tetragonal CeIr$_{2}$Ge$_{2}$ (P4/nmm, #129), (100) surface, 6.3 Å slab; SevenNet-l3i5 (machine-learned potential) (remark: doubtful: the cell's symmetry or starting geometry may have kept it from a lower structure); surface energy: 1.20 J/m^2
orthorhombic CaCuO$_{2}$ (Cmcm, #63), (001) surface, 7.7 Å slab; r2SCAN+D3(BJ)-ATM (remark: doubtful: it includes the strain energy of another functional's geometry); surface energy: 1.21 J/m^2
trigonal KFeMo$_{2}$O$_{8}$ (P-3m1, #164), (10-10) surface, 9.8 Å slab; vdW-DF2 (remark: doubtful: it includes the strain energy of another functional's geometry); surface energy: 1.53 J/m^2
orthorhombic Zr$_{2}$MoSi$_{6}$ (C222, #21), (001) surface, 13.4 Å slab; HSE06 (remark: doubtful: it includes the strain energy of another functional's geometry); surface energy: 1.82 J/m^2
orthorhombic Sc$_{2}$HfPd$_{3}$Ge$_{3}$ (Amm2, #38), (110) surface, 5.5 Å slab; HSE06 (remark: doubtful: it includes the strain energy of another functional's geometry); surface energy: 1.89 J/m^2
monoclinic Nb$_{2}$Ni$_{7}$ (C2/m, #12), (001) surface, 5.9 Å slab; r2SCAN+rVV10; surface energy: 2.96 J/m^2
tetragonal VNi$_{2}$Al (P4/mmm, #123), (110) surface, 5.6 Å slab; PET-OMat-S (machine-learned potential); surface energy: 2.13 J/m^2
hexagonal Mg$_{3}$La$_{3}$Ir$_{2}$Au (P-62m, #189), (10-10) surface, 6.5 Å slab; r²SCAN; surface energy: 0.98 J/m^2